Simulation summary

Hg3BeSe4 [I-42m] by HSE06 → hole Fermi surface complexity factor (HSE06) 0.7, smallest principal hole effective mass (HSE06) 0.56 mₑ, HSE06-calculated hole mass m_h along the highest-mass direction 0.69 mₑ, minimum vertical separation between the two highest valence bands near the VBM (HSE06) 0.08 eV, assured hole Fermi surface complexity factor (HSE06) 0.7, assured hole DOS mass m_dh calculated with the HSE06 hybrid functional 0.46 mₑ